DFT results

orthorhombic Hf$_2$Nb$_3$MoN$_6$ (Amm2), under biaxial strain of -3% in the (001) plane, other dimensions fixed by HSE06 → electronic density of states near the Fermi level (within about 0.4 eV) 0.249 states/eV per atom, strain energy 51.33 meV/atom, ⟨σ$_∥$⟩ (tension positive) -27.45 GPa